DFT results

BaGe4O9 in P321, Ge vacancy, site 6g at 0.15 0.66 0.59, in the growth that favours it most | r2SCAN with HSE06 band edges | defect formation energy at mid-gap 5.43 eV
Ga3AlSb4 in P-43m, interstitial Sb, in the growth that favours it most | r2SCAN+rVV10 with HSE06 band edges | defect formation energy at mid-gap 3.35 eV
InAsSe3 in C2/m, As_In, under the most favorable growth conditions for the defect | r2SCAN+rVV10 with HSE06 band edges (remark: further charges may be stable) | defect formation energy at mid-gap 0.01 eV
AlGaTe3 in Cc, Te_i, under the most favorable growth conditions for the defect | r2SCAN+rVV10 with HSE06 band edges | defect formation energy at mid-gap 1.69 eV
cubic diamond (carbon), Sb_C, under the most favorable growth conditions for the defect | r2SCAN with HSE06 band edges (remark: further charges may be stable) | defect formation energy at mid-gap 15.04 eV
Ba2Ge in Pnma, V_Ba, Wyckoff 4c, x = 0.02, y = 0.25, z = 0.17, in the chemical potential limit that most favors the defect | r2SCAN with HSE06 band edges | defect formation energy at mid-gap 1.32 eV
hafnium pyroarsenate in P21/c, F_O, crystallographic site 4e at (0.46, 0.07, 0.36), synthesis conditions most favoring the defect | r2SCAN with HSE06 band edges | defect formation energy at mid-gap 1.15 eV
SnCa6O8 in Fm-3m, V_Ca, under the most favorable growth conditions for the defect | r2SCAN with HSE06 band edges (remark: further charges may be stable) | defect formation energy at mid-gap 1.86 eV